DFT-LDA gives rhombohedral Ge<sub>2</sub>SiN<sub>4</sub> (R3m) (remark: doubtful: it includes the strain energy of another functional's geometry) an enthalpy of formation of -0.6 eV atom⁻¹.
PET-MAD-S 1.6 (machine-learned potential) predicts that a sheet of monoclinic tin monoselenide (SnSe) (P2<sub>1</sub>/m) (1-layer) (remark: doubtful: it includes the strain energy of another functional's geometry) has an enthalpy of formation of -0.4 eV atom⁻¹.
GAM gives wolframite-type scandium niobate (remark: doubtful: it includes the strain energy of another functional's geometry) an enthalpy of formation of -2.7 eV atom⁻¹.
DFT (PBEsol) gives monoclinic U<sub>2</sub>CaSrO<sub>8</sub> (P2/m) an enthalpy of formation of -3.3 eV atom⁻¹.
PET-MAD-S 1.6 (machine-learned potential) predicts that monoclinic Zn<sub>2</sub>Sc<sub>6</sub>CS (C2/m) has an enthalpy of formation of -0.8 eV atom⁻¹.
Measurements on WSi2 (I4/mmm) find a formation enthalpy of -22.168 kcal/mol (298 K). RPA@r2SCAN gives WSi2 (Cmcm) an enthalpy of formation of 0.0 eV atom⁻¹.
DFT (PBEsol) predicts that Ti2MoIr3Si3 (Amm2) has an enthalpy of formation of -0.9 eV atom⁻¹.
DFT (PBEsol) predicts that orthorhombic CuAgF<sub>3</sub> (Pnma) has an enthalpy of formation of -1.2 eV atom⁻¹.
r2SCAN+SOC gives tetragonal Ga<sub>3</sub>AuPd<sub>4</sub>Sr<sub>2</sub> (P-4m2) (remark: doubtful: it includes the strain energy of another functional's geometry) an enthalpy of formation of -0.7 eV atom⁻¹.
DFT (PBEsol) gives rhombohedral Zn<sub>5</sub>SSe<sub>3</sub>Te (R3m) an enthalpy of formation of -0.6 eV atom⁻¹.
r2SCAN meta-GGA gives Sr3Ni (P6322) an enthalpy of formation of 0.0 eV atom⁻¹.
r2SCAN meta-GGA predicts that triclinic RbKSe<sub>2</sub>O<sub>8</sub>F<sub>2</sub> (P1) (remark: doubtful: it includes the strain energy of another functional's geometry) has an enthalpy of formation of -0.9 eV atom⁻¹.
TM gives Co5Al (P-62m) (remark: doubtful: it includes the strain energy of another functional's geometry) an enthalpy of formation of -0.1 eV atom⁻¹.
mBEEF predicts that orthorhombic GaV<sub>3</sub>C (Cmcm) (remark: doubtful: it includes the strain energy of another functional's geometry) has an enthalpy of formation of -0.5 eV atom⁻¹.
MACE-MPA-0 (machine-learned potential) predicts that monoclinic Ag<sub>3</sub>Zn<sub>2</sub> (C2/m) has an enthalpy of formation of 0.0 eV atom⁻¹.
HSE06 hybrid DFT predicts that monoclinic TaCu<sub>2</sub>LiSeS<sub>3</sub> (Cm) has an enthalpy of formation of -0.9 eV atom⁻¹.
PET-OMAD-S (machine-learned potential) predicts that orthorhombic PtHfGe (Pnma) has an enthalpy of formation of -1.0 eV atom⁻¹.
DFT (PBEsol) gives cubic In<sub>2</sub>RhIr (Fm-3m) an enthalpy of formation of -0.2 eV atom⁻¹.
MACE-MPA-0 (machine-learned potential) predicts that tetragonal Zn<sub>2</sub>NiCo<sub>11</sub>Ru<sub>2</sub> (I4/mmm) has an enthalpy of formation of 0.1 eV atom⁻¹.
HSE06 hybrid DFT predicts that W2TiSiC4 (P3m1) (remark: doubtful: it includes the strain energy of another functional's geometry) has an enthalpy of formation of 0.2 eV atom⁻¹.
MACE-MPA-0 (machine-learned potential) gives monoclinic InAg<sub>3</sub>P<sub>2</sub>O<sub>8</sub> (C2/m) an enthalpy of formation of -1.6 eV atom⁻¹.
PET-OMat-S (machine-learned potential) predicts that NiAgCu2 (I4/mmm) has an enthalpy of formation of 0.1 eV atom⁻¹.
PET-OMat-S (machine-learned potential) gives monoclinic GaNi<sub>8</sub>Sr<sub>4</sub>SiGe<sub>2</sub> (Pm) an enthalpy of formation of -0.4 eV atom⁻¹.
r2SCAN+SOC gives tetragonal Ga<sub>2</sub>Rh<sub>2</sub>Y (P4/nmm) (remark: doubtful: it includes the strain energy of another functional's geometry) an enthalpy of formation of -0.9 eV atom⁻¹.
r2SCAN meta-GGA predicts that monoclinic Al<sub>6</sub>PAs<sub>2</sub>Sb<sub>3</sub> (Cm) has an enthalpy of formation of -0.4 eV atom⁻¹.
r2SCAN meta-GGA predicts that rhombohedral NiPt<sub>2</sub>Co<sub>5</sub> (R3m) has an enthalpy of formation of 0.0 eV atom⁻¹.
SevenNet-0 (machine-learned potential) predicts that LaYSn2Sb2O12 (P31m) has an enthalpy of formation of -2.2 eV atom⁻¹.
DFT (PBEsol) gives triclinic FeLa<sub>2</sub>MgSe<sub>5</sub>S (P1) an enthalpy of formation of -1.2 eV atom⁻¹.
PET-OMAD-S (machine-learned potential) gives monoclinic Mo<sub>3</sub>W<sub>4</sub> (C2/m) an enthalpy of formation of 0.0 eV atom⁻¹.
MACE-MPA-0 (machine-learned potential) predicts that triclinic SnAg<sub>2</sub>BaTe<sub>2</sub>SSe (P1) has an enthalpy of formation of -0.7 eV atom⁻¹.
DFT-LDA gives tetragonal CuAgScY (P4mm) (remark: doubtful: it includes the strain energy of another functional's geometry) an enthalpy of formation of -0.3 eV atom⁻¹.
r2SCAN+SOC predicts that Zr2PtPdGa2 (P-6m2) (remark: doubtful: it includes the strain energy of another functional's geometry) has an enthalpy of formation of -0.9 eV atom⁻¹.